Crystal	Space group	Theory	Elastic tensor component C33 [GPa]	Elastic tensor component C44 [GPa]	ν_VRH	Longitudinal wave speed cL in a polycrystal [km s⁻¹]	Transverse elastic wave velocity in the polycrystal [km s⁻¹]	Debye temperature derived from elastic moduli [K]
OsIn3	P42/mnm	HSE06 hybrid DFT	143.7	76.95	0.253	4.422	2.544	297.5